First-principles data

Q: What does r2SCAN ΔSCF on r2SCAN+rVV10 geometries give for a surface O atom (bonded to Si, and to In of the adsorbate; accepting an H bond from O; 0.4 Å below the adsorbate-free surface's top heavy atom) beside the adsorbed product of the step O-H* + InMe3 → O-InMe2* + CH4 on α-cristobalite SiO2(101) with 4.9 Q³ silanols/nm² (coverage = 0.61/nm2) (remark: its lab check passed, but had no case like this; the product may have lower forms)?
A: The core-level O 1s binding energy (from the vacuum level of the adsorbate-free surface, calibrated to one measured line) is 536.08 eV, the core-level O 1s binding-energy shift (relative to the substrate's own line) is -1.90 eV, the initial-state part of the O 1s shift (relative to the substrate's own line) is -1.24 eV and the final-state (screening) part of the O 1s shift (relative to the substrate's own line) is -0.66 eV.

Task: estimate the HSE06 ΔSCF on r2SCAN+rVV10 geometries result for a surface O atom (bonded to Mo of the adsorbate; 1.6 Å above the adsorbate-free surface's top heavy atom) beside reacted MoF6 (turned into F6MoO (with O from the slab, on Al)) on amorphous Al2O3 with 7.2 F per nm² (coverage 0.90 per nm²) (remark: its lab check passed, but had no case like this; one small patch, and a learned potential made the glass; the surface is metastable, as it has a lower form; other products may be lower; less sure, as electrons probably drifted into a level that the hole pulls down).
Answer: core-level O 1s binding energy (from the vacuum level of the adsorbate-free surface, calibrated to one measured line) 539.88 eV and core-level O 1s binding-energy shift (relative to the substrate's own line) 2.16 eV